{"compound": "(0001) face of beta-Si₃N₄ carrying 6.0 NH₂ and 6.0 NH groups per square nanometer", "system": "etch step (*N)2(*NH)Si(SH) + HF(g) + H2O(g) → (*N)2(*NH)SiF + H2O(g) + H2S(g) (HF replacing SH, with H2O as the proton's relay), 1.50 nm² slab model", "method": "r²SCAN+rVV10", "remark": "not checked against measurements", "co-adsorption energy of both molecules before reaction (negative if bound) [eV]": -1.48}
{"compound": "Ge(111) with a single hydrogen atom chemisorbed on each first-layer germanium atom", "system": "etch step (*Ge)2GeF2 + HF(g) + H2O(g) → (*Ge)GeF3 + *GeH + H2O(g) (HF breaking the Ge-Ge back bond, with H2O as the proton's relay; once the site has reacted with 1 HF), 1.25 nm² slab model", "method": "HSE06-D3(BJ)//r²SCAN+rVV10", "remark": "not checked against measurements", "co-adsorption energy of both molecules before reaction (negative if bound) [eV]": -0.92, "reaction energy (from the separated reactants to the separated products) [eV]": 0.06, "reaction energy (from the separated reactants to the adsorbed products, before desorption) [eV]": -0.14, "desorption energy of the gaseous product [eV]": 0.20}
{"compound": "amorphous SiO₂ with a surface F coverage of 4.1 nm⁻²", "system": "etch step (*O)SiF3 + HF(g) + H2O(g) → *OH + H2O(g) + SiF4(g) (HF breaking the last Si-O back bond, with H2O as the proton's relay; once the site has reacted with 2 HF), initial d(Si-F) = 1.56, 1.57, 1.57 Å and d(Si-O) = 1.60 Å at the reacting Si, 1.60 Å bond broken, cell area 1.45 nm²", "method": "HSE06-D3(BJ)//r²SCAN+rVV10 with a ωB97M-V cluster correction", "remark": "not checked against measurements; one patch of a glass that a learned potential made; one site of one small amorphous model; the surface is metastable, as it has a lower form", "co-adsorption energy of both molecules before reaction (negative if bound) [eV]": -1.07, "reaction energy (from the separated reactants to the separated products) [eV]": 0.02, "reaction energy (from the separated reactants to the adsorbed products, before desorption) [eV]": -0.84, "desorption energy of both gaseous products [eV]": 0.87}
{"compound": "Si(111), with one Br on each top Si atom", "system": "etch step (*Si)3SiBr + H2O(g) + H2O(g) → (*Si)3Si(OH) + HBr(g) + H2O(g) (H2O replacing Br, with a second H2O as the proton's relay), 1.15 nm² cell", "method": "rev-vdW-DF2//r²SCAN+rVV10", "remark": "not checked against measurements", "co-adsorption energy of both molecules before reaction (negative if bound) [eV]": -0.49, "reaction energy (from the separated reactants to the separated products) [eV]": 0.13, "reaction energy (from the separated reactants to the adsorbed products, before desorption) [eV]": -0.62, "desorption energy of both gaseous products [eV]": 0.75}